Simulation summary

At the DFT (PBE) level, HfNbC₂ (space group R3̄m) shows a lattice constant a of 3.219 Å and a lattice constant c of 15.84 Å.
At the DFT (PBE) level, Al substituting for Ge (site 1 of 3) in SnGe3C4 (space group Pm) (1 in 12) shows a lattice constant a of 5.769 Å, a lattice constant b of 3.332 Å, a lattice constant c of 6.034 Å, a mean distance from the doped site to its 3 nearest neighbours of 2.025 Å and a change in volume per atom of 0.124 %.
According to DFT-LDA, Cl substituting for O (next to 3 Mg and 1 Ti) in ordered inverse spinel Mg₂TiO₄ (1 in 16) has a lattice constant a of 5.989 Å, a lattice constant c of 8.410 Å, a mean distance from the doped site to its 4 nearest neighbours of 2.413 Å and a change in volume per atom of 3.648 %.
According to DFT (PBE), As substituting for Ge in zinc-blende Si₀.₅Ge₀.₅ (12.5% As) has a lattice constant a of 5.620 Å, a mean distance from the doped site to its 4 nearest neighbours of 2.479 Å and a change in volume per atom of 0.372 %.
According to r2SCAN meta-GGA, PbSbS₂Br (space group C2/m) has a lattice constant a of 13.96 Å, a lattice constant b of 4.036 Å, a lattice constant c of 10.32 Å, a density of 5.407 g/cm³, a mean distance to the nearest neighbour of 2.720 Å and a β of the conventional cell of 91.91 °.
At the PBE+D3(BJ) level, ordered Mo₀.₅W₀.₅Se₂ (space group P6̄m2) shows a lattice constant a of 3.278 Å and a lattice constant c of 12.76 Å.
At the DFT (PBE) level, ScHfRu2 (space group P4/mmm) shows a lattice constant a of 3.229 Å, a lattice constant c of 6.452 Å, a density of 10.51 g/cm³, a mean distance to the nearest neighbour of 2.788 Å and a shortest distance between two atoms of 2.781 Å.
According to DFT (PBE), S substituting for N in CsLaNF (space group R3m) (1 in 7) has a lattice constant a of 3.920 Å, a lattice constant c of 21.69 Å, a mean distance from the doped site to its 3 nearest neighbours of 2.892 Å and a change in volume per atom of 4.207 %.
According to DFT (PBEsol), NaAgCl₂ (space group P4/mmm) has a lattice constant a of 3.896 Å, a lattice constant c of 5.494 Å, a density of 4.016 g/cm³, a mean distance to the nearest neighbour of 2.747 Å and a shortest distance between two atoms of 2.747 Å.
According to r2SCAN meta-GGA, Sc₂In₃AlN₆ (space group Pm) has a lattice constant a of 5.520 Å, a lattice constant b of 3.208 Å and a lattice constant c of 7.846 Å.
According to r2SCAN meta-GGA, O substituting for C in Ti₂CN (space group Pmm2) (25% O) has a lattice constant a of 2.697 Å, a lattice constant b of 2.946 Å, a lattice constant c of 5.111 Å, a mean distance from the doped site to its 6 nearest neighbours of 2.227 Å and a change in volume per atom of -1.036 %.
According to PBE+D3(BJ), TaSSe (space group R3m) has a lattice constant a of 3.360 Å, a lattice constant c of 18.36 Å, a density of 8.102 g/cm³, a mean distance to the nearest neighbour of 2.510 Å and a mean spacing of the layers of 6.119 Å.
According to DFT (PBEsol), Ta substituting for Hf in ordered HfGe₀.₅Si₀.₅Te (space group P4̄m2) (1 in 8) has a lattice constant a of 3.661 Å, a lattice constant c of 9.545 Å, a mean distance from the doped site to its 8 nearest neighbours of 2.791 Å and a change in volume per atom of 1.875 %.
According to r2SCAN meta-GGA, TiTaSi₄ (space group F222) has a lattice constant a of 4.787 Å, a lattice constant b of 8.299 Å, a lattice constant c of 8.588 Å, a density of 6.641 g/cm³, a mean distance to the nearest neighbour of 2.535 Å and a shortest distance between two atoms of 2.514 Å.
At the r2SCAN meta-GGA level, Cd substituting for Tl in TlIn (space group R3̄m) (12.5% Cd) shows a lattice constant a of 3.384 Å, a lattice constant c of 16.70 Å, a mean distance from the doped site to its 12 nearest neighbours of 3.359 Å and a change in volume per atom of -2.152 %.
According to r2SCAN meta-GGA, Mo substituting for Ta in ordered Ta₀.₅Nb₀.₅Co₃ (space group Fm3̄m) (1 in 4) has a lattice constant a of 7.190 Å, a mean distance from the doped site to its 12 nearest neighbours of 2.513 Å and a change in volume per atom of -0.544 %.
At the DFT (PBEsol) level, Chevrel-phase Mo₆InSe₈ shows a lattice constant a of 9.420 Å and a lattice constant c of 11.91 Å.
According to DFT (PBEsol), 4H-SiC (under -1.6% of biaxial strain in the (0001) plane) has a lattice constant a of 3.030 Å and a lattice constant c of 10.12 Å. In the lab, unstrained SiC (4H, P63mc) shows a = 3.08 Å (may contain about 1 at% Al, X-ray diffraction).
At the DFT (PBE) level, Se substituting for S in ordered PbTe₀.₅S₀.₅ (space group R3̄m) (under -1.5% of biaxial strain in the (0001) plane ({111} on the underlying cubic axes), 14.3% Se) shows a lattice constant a of 4.371 Å, a lattice constant c of 22.34 Å, a mean distance from the doped site to its 6 nearest neighbours of 3.092 Å and a change in volume per atom of 0.947 %.
At the DFT (PBE) level, F substituting for O in K₂TaBiO₆ (space group Fm3̄m) (1 in 18) shows a lattice constant a of 8.335 Å, a mean distance from the doped site to its 2 nearest neighbours of 2.213 Å and a change in volume per atom of 3.094 %.
At the PBE+D3(BJ) level, YBiTe3 (space group R3m) (under +0.8% of biaxial strain in the (0001) plane) shows a lattice constant a of 4.358 Å and a lattice constant c of 30.53 Å.
At the DFT (PBEsol) level, Au substituting for Cu (next to 2 Al, 6 Cu and 4 Ni) in NiCu₂Al (space group P2/m) (under +3.6% of biaxial strain in the (010) plane (on the ordered crystal's own axes), 25% Au) shows a lattice constant a of 4.321 Å, a lattice constant b of 2.716 Å, a lattice constant c of 4.450 Å, a mean distance from the doped site to its 12 nearest neighbours of 2.620 Å and a change in volume per atom of 4.150 %.
At the DFT (PBEsol) level, Sn substituting for Al (site 5 of 5) in ordered W₀.₅Mo₀.₅Al₅ (space group P312) (1 in 30) shows a lattice constant a of 4.907 Å, a lattice constant c of 8.850 Å, a mean distance from the doped site to its 12 nearest neighbours of 2.843 Å and a change in volume per atom of 1.414 %.
According to DFT (PBE), Nb substituting for Hf in hafnon (HfSiO₄) (25% Nb) has a lattice constant a of 6.631 Å, a lattice constant c of 5.979 Å, a mean distance from the doped site to its 8 nearest neighbours of 2.185 Å and a change in volume per atom of -0.151 %.